corundum (aluminum(III) oxide), C atom occupying an Al lattice site adjacent to a Ca atom occupying an Al lattice site (C_Al–Ca_Al), charge -3, spin 1/2, about C1 symmetry, nucleus: Al with 3 O at 1.77 to 1.86 Å and 1 C at 2.04 Å, 2.04 Å from the atom with the most spin
functional: r²SCAN on HSE06 geometries
remark: the sign means little, as η is near 1
quadrupole coupling eQVzz/h of ²⁷Al: 5.98 MHz

wurtzite AlN (P63mc), Sb on N's site, charge +1, spin 1/2, about C3v symmetry, nucleus: Al with 3 N at 1.86 to 1.87 Å and 1 Sb at 2.39 Å, 2.39 Å from the atom with the most spin, mean of 3 alike
functional: r²SCAN on HSE06 geometries
quadrupole coupling eQVzz/h of ²⁷Al: 6.33 MHz
net spin on the atom (in its Voronoi cell): 0.016 electrons